Simulation summary

rhombohedral GaBP₂ [R3m, no. 160] by PBE => CBM effective mass 0.33 m0
Ga5AlP3As3 [Pmm2] by PBE (remark: doubtful) => CBM effective mass 0.09 m0